DFT results

At the DFT-r2SCAN level, Mn3Co3Pt2 in P4mm (+1% biaxial strain in the (001) plane) (remark: not the ground state) shows a density of states within about 0.2 eV of the Fermi level of 0.537 states/eV per atom, a spin polarisation near the Fermi level of -40.26 %, a largest spin moment on one atom of 3.882 μB and a mean in-plane stress, positive in tension of 1.137 GPa.
At the DFT-PBE level, rhombohedral Sc2MnFeO6 (scandium manganese iron oxide) in R3 (remark: not the ground state) shows a density of states within about 0.2 eV of the Fermi level of 0.492 states/eV per atom, a spin polarisation near the Fermi level of -99.86 % and a largest spin moment on one atom of 3.581 μB.
According to PW91, monoclinic ordered Hf0.25Ti0.75Si in Pm has a density of states within about 0.2 eV of the Fermi level of 0.305 states/eV per atom.
At the DFT-PBEsol level, monoclinic Ti4AlSi3 (titanium aluminum silicide) in Pm ((010) biaxial strain, ε_∥ = -2.4%, ε_⊥ = 0) shows a density of states within about 0.2 eV of the Fermi level of 0.498 states/eV per atom, an energy relative to the unstrained cell of 19.41 meV/atom and a mean in-plane stress, positive in tension of -8.807 GPa.
At the DFT-r2SCAN level, cubic LuCu2Li intermetallic in Fm-3m shows a density of states within about 0.2 eV of the Fermi level of 0.642 states/eV per atom and a mean Fermi velocity of 5.762 10⁵ m/s.
At the DFT-PBEsol level, rhombohedral ordered W0.5Mo0.5C in R-3m (at the lattice parameters of TaMoC2) shows a density of states within about 0.2 eV of the Fermi level of 0.592 states/eV per atom and a mean Fermi velocity of 6.006 10⁵ m/s.
According to DFT-PBE, hexagonal NbC (niobium carbide) in P6_3/mmc (at the lattice parameters of NbN) has a density of states within about 0.2 eV of the Fermi level of 0.549 states/eV per atom.
At the DFT-PBEsol level, trigonal CaAl2Ge2 (calcium aluminum germanide) in P-3m1 (at the lattice parameters of CaAl2Si2) shows a density of states within about 0.2 eV of the Fermi level of 0.121 states/eV per atom, a Drude plasma energy (mean over directions) of 2.089 eV, a resistivity times mean free path, ρλ (mean over directions) of 61.56 10⁻¹⁶ Ω m², a resistivity times mean free path, ρλ (in the basal plane) of 52.98 10⁻¹⁶ Ω m² and a resistivity times mean free path, ρλ (along c) of 91.05 10⁻¹⁶ Ω m².